* BaIrRhB2 (space group I-4m2), (100) surface, 7.8 Å film: MS-B86bl DOS near E<sub>F</sub> (about ±0.2 eV) 0.315 states/eV per atom